crystal, space group, theory, lowest optical phonon at the zone centre (negative if imaginary) [cm⁻¹]
La2Pd4Ga3Al3, P6/mmm, PET-OMat-S (machine-learned potential), 53.10
Ga2AlBN4, Cm, MACE-MPA-0 (machine-learned potential), -216.2